Computed values

SG4 predicts that CsCl-type RhIn [Pm-3m] (+1.5% biaxial strain in the (001) plane) has an electronic density of states near the Fermi level (within about 0.2 eV) of 0.523 states/eV per atom, a mean carrier speed at the Fermi energy of 4.150 10⁵ m/s, an E(ε) − E(0) of 0.866 meV/atom and an average in-plane stress (tensile positive) of 1.849 GPa. PBEsol+SOC gives gadolinium trihydride [P63/mmc] an electronic density of states near the Fermi level (within about 0.2 eV) of 0.039 states/eV per atom, a maximum site-projected spin moment of 6.758 Bohr magnetons and a maximum on-site orbital magnetic moment (absolute value) of 0.015 Bohr magnetons. HSE06 predicts that MgScIr4 [F-43m] (uniaxial strain ∥ [111]: -0.5%) has an electronic density of states near the Fermi level (within about 0.2 eV) of 0.635 states/eV per atom, an E(ε) − E(0) of 0.406 meV/atom and an applied uniaxial stress (σ > 0 for tension) of -1.567 GPa. r²SCAN predicts that Y2NiIn [P21/m] has an electronic density of states near the Fermi level (within about 0.2 eV) of 0.520 states/eV per atom. PBEsol gives Sn4ZnTe5 [R-3m] an electronic density of states near the Fermi level (within about 0.2 eV) of 0.156 states/eV per atom. r2SCAN+D3(BJ)-ATM+SOC predicts that LaAu4Zn3 [P4/mmm] has an electronic density of states near the Fermi level (within about 0.2 eV) of 0.457 states/eV per atom. r²SCAN predicts that ordered W0.5Mo0.5PSb [Cm] (+2.4% (001) biaxial strain, out-of-plane dimension fixed) has an electronic density of states near the Fermi level (within about 0.2 eV) of 0.212 states/eV per atom, an E(ε) − E(0) of 21.45 meV/atom and an average in-plane stress (tensile positive) of 7.600 GPa. PBEsol gives CoCuAl2 [I4/mmm] (uniaxial strain ∥ [110]: -2%) an electronic density of states near the Fermi level (within about 0.2 eV) of 0.476 states/eV per atom, an E(ε) − E(0) of 2.148 meV/atom and an applied uniaxial stress (σ > 0 for tension) of -2.721 GPa. r2SCAN-L gives La2Ni4InSi3 [P-4m2] an electronic density of states near the Fermi level (within about 0.2 eV) of 0.690 states/eV per atom. HSE06 gives Ti2MnRh2CoAl2 [P-4m2] an electronic density of states near the Fermi level (within about 0.2 eV) of 0.030 states/eV per atom. TPSS gives Ni3AgPb2Bi [Cm] an electronic density of states near the Fermi level (within about 0.2 eV) of 0.593 states/eV per atom. HISS gives ZrRhGa [P-6m2] an electronic density of states near the Fermi level (within about 0.2 eV) of 0.371 states/eV per atom, a mean carrier speed at the Fermi energy of 5.979 10⁵ m/s and an E − E(P-62m) of 121.0 meV/atom. BEEF-vdW predicts that Ru2NiSn3 [Cmmm] (lattice fixed to that of Fe2NiSn3) has an electronic density of states near the Fermi level (within about 0.2 eV) of 0.652 states/eV per atom and a maximum site-projected spin moment of 0.566 Bohr magnetons. r²SCAN gives Ti4MoRh3 [P4/mmm] an electronic density of states near the Fermi level (within about 0.2 eV) of 0.826 states/eV per atom. r²SCAN gives WAs [P4/nmm] (on the lattice of WSi) an electronic density of states near the Fermi level (within about 0.2 eV) of 0.386 states/eV per atom, a mean carrier speed at the Fermi energy of 7.269 10⁵ m/s, a polycrystalline Poisson's ratio ν (Hill average) of 0.286, a polycrystalline longitudinal sound velocity of 6.049 km s⁻¹, a v_t (polycrystal) of 3.313 km s⁻¹ and a Debye temperature from elastic wave velocities of 456.1 K. mBEEF gives B5N2P2Sb [R3m] (remark: doubtful) an electronic density of states near the Fermi level (within about 0.2 eV) of 0.134 states/eV per atom. PBEsol predicts that MgCePt2P2 [P-3m1] has an electronic density of states near the Fermi level (within about 0.2 eV) of 1.541 states/eV per atom. HSE06 predicts that NbZn4 [R-3m] (on the lattice of NbAu4) has an electronic density of states near the Fermi level (within about 0.2 eV) of 0.526 states/eV per atom. LDA (VWN) predicts that BaAuSn [P-6m2] has an electronic density of states near the Fermi level (within about 0.2 eV) of 0.498 states/eV per atom and a mean carrier speed at the Fermi energy of 4.864 10⁵ m/s. LDA predicts that Nb3Ag [P4/nmm] has an electronic density of states near the Fermi level (within about 0.2 eV) of 0.841 states/eV per atom. MS-PBEl gives Sr2CoPd3Ge4 [P-4m2] an electronic density of states near the Fermi level (within about 0.2 eV) of 0.479 states/eV per atom, a spin polarisation in the vicinity of the Fermi level of -4.95 % and a maximum site-projected spin moment of 1.367 Bohr magnetons. rSCAN predicts that CoSn2 [I4/mcm] (+1.6% biaxial strain in the (100) plane) has an electronic density of states near the Fermi level (within about 0.2 eV) of 0.487 states/eV per atom. r2SCAN+rVV10 gives Ti3Mo5 [Im-3m] (on the lattice of V3Mo5) an electronic density of states near the Fermi level (within about 0.2 eV) of 1.158 states/eV per atom. HSE06 predicts that HfAg3 [P4/nmm] has an electronic density of states near the Fermi level (within about 0.2 eV) of 0.310 states/eV per atom. r2SCAN+rVV10 predicts that Ti2W3 [R-3m] has an electronic density of states near the Fermi level (within about 0.2 eV) of 1.072 states/eV per atom. r2SCAN+D3(BJ) predicts that HfZrTiTe6 [Cm] (under uniaxial strain of +2% in the [010] direction, other dimensions fixed) has an electronic density of states near the Fermi level (within about 0.2 eV) of 0.276 states/eV per atom, an E(ε) − E(0) of 2.720 meV/atom and an applied uniaxial stress (σ > 0 for tension) of 1.518 GPa. optB88-vdW gives YAu [Cmcm] an electronic density of states near the Fermi level (within about 0.2 eV) of 0.700 states/eV per atom and a mean carrier speed at the Fermi energy of 3.819 10⁵ m/s. PBEsol gives tin telluride [Pm-3m] an electronic density of states near the Fermi level (within about 0.2 eV) of 0.692 states/eV per atom and a mean carrier speed at the Fermi energy of 8.121 10⁵ m/s. TPSS predicts that cubic BaFeO3 [Pm-3m] (+1.2% uniaxial strain along [001]) has an electronic density of states near the Fermi level (within about 0.2 eV) of 0.232 states/eV per atom, a spin polarisation in the vicinity of the Fermi level of -14.85 % and a maximum site-projected spin moment of 2.944 Bohr magnetons. r2SCAN+SOC predicts that Ca2Pt2GaSn3 [Cm] (at 1 GPa) has an electronic density of states near the Fermi level (within about 0.2 eV) of 0.287 states/eV per atom. r²SCAN predicts that HfTa2Ge2 [P4/mbm] (uniaxial strain ∥ [110]: -2%) has an electronic density of states near the Fermi level (within about 0.2 eV) of 0.222 states/eV per atom, an E(ε) − E(0) of 5.540 meV/atom and an applied uniaxial stress (σ > 0 for tension) of -5.412 GPa. PBEsol+SOC gives Ir3Al3Si [R-3m] (lattice fixed to that of Co3Al3Si) an electronic density of states near the Fermi level (within about 0.2 eV) of 0.355 states/eV per atom.